DFT results

compound  space group  system  theory  remark  result
additional H atom in a-Ti<sub>35</sub>Al<sub>15</sub>N<sub>50</sub>  -  in one cell, at the highest saddle of the easiest endless path, with nearby atoms Ti 1.69, Al 1.88, N 2.06 Å away  r2SCAN  a learned potential made the glass  H Bader charge -0.52 e; rough estimate of the partial volume of hydrogen 4.8 Å^3; displacement of the most displaced host atom (N) 0.31 Å
CuAl2  I4/mcm  interstitial Al  RPBE + transition-state theory with r²SCAN vibrations  the same calculation in r2SCAN missed its lab check on diffusion in compounds; its lowest form is Al on Cu's site plus Cu interstitial  log₁₀(D<sub>d</sub> / cm² s⁻¹) of the defect itself at 300 °C, perpendicular to the c axis -8.4
gaseous BBrCl2  -  -  ωB97X-D3(BJ)  -  electric dipole moment 0.05 D
OH⁻ loss from ScI<sub>2</sub>(OH)⁻ to form ScI<sub>2</sub> in the gas phase  -  -  ωB97M-V//ωB97X-D3(BJ)  not checked against measurements; unsure, as CCSD(T) disagrees  dissociation energy (T = 0 K) 5.25 eV
the Σ85 (760)[001] symmetric tilt grain boundary in fcc Al  -  -  r2SCAN  -  shortest Al–Al interatomic distance 2.54 Å
gas-phase dissociative ionization e⁻ + Ru(C4H6)(CO)2 → Ru(CO)2 + 1,3-C4H6⁺ + 2 e⁻  -  ligand: butadiene  PBE0-D3(BJ)//ωB97X-D3(BJ)  not checked against measurements  thermodynamic threshold energy at 0 K 11.41 eV
reaction Ru(EtCp)(dmpd)* → Ru(EtCp)* + dmpd* on Ru(10-15) precovered with 11.8 H per nm²  -  1.69 nm² cell, dmpd: 2,4-dimethylpentadienyl  RPBE//rev-vdW-DF2  -  apparent activation barrier, referenced to the gas-phase reactant 0.57 eV; TS energy shift, covered minus clean surface, gas-referenced 1.34 eV
wurtzite AlN  P63mc  Ge on Al's site next to O on N's site, charge 0  r2SCAN  such values missed their lab check, which had only other elements  initial-state Al 2p BE shift vs. the perfect crystal (avg. of 2 atoms, 2.2 Å from defect center) 0.28 eV; Al 2p binding energy shift relative to defect-free bulk in the initial-state approximation (single atom 2.3 Å from the defect centre) 0.15 eV; Al 2p binding energy shift relative to defect-free bulk in the initial-state approximation (single atom 2.9 Å from the defect centre) 0.14 eV; initial-state Al 2p BE shift vs. the perfect crystal (avg. of 3 atoms, 4.1 Å from defect center) -0.01 eV; Al 2p binding energy shift relative to defect-free bulk in the initial-state approximation (single atom 5.2 Å from the defect centre) -0.23 eV